When ScInO3 (11-20) [R3c, #161] (d_slab = 8.1 Å) is calculated with DFT-PBEsol, the IP is 6.61 eV.
When a (110) slab of Li4NH (lithium nitride hydride) [I4_1/a, #88] (d_slab = 5.1 Å) is calculated with DFT (r2SCAN), the IP is 3.36 eV.
We ran DFT (LDA) on a sheet of B4N3P [R-3m] (1 layer) (remark: doubtful) and found that its IP is 6.13 eV.
When a thin (001)-oriented layer of KCl (potassium chloride) (approximately 12 Å thick) is calculated with hybrid DFT (HSE06), the IP is 7.22 eV.
When the (110) surface of zinc-blende AlP [F-43m] (9.7 Å film) is calculated with HSE06@PBE, the IP is 6.20 eV.
We ran DFT-PBEsol on SnGe3Se2Te2 (010) [Cm, #8] (d_slab = 4.1 Å) and found that its IP is 4.71 eV.
When a two-dimensional structure of Hf2ZrSe6 [R-3, #148] (thickness 1 layer) is calculated with PBE+D3(BJ), the IP is 5.48 eV.
We ran optB88-vdW on the (100) surface of MgZnF4 [Cmmm] (9.7 Å film) and found that its IP is 9.19 eV.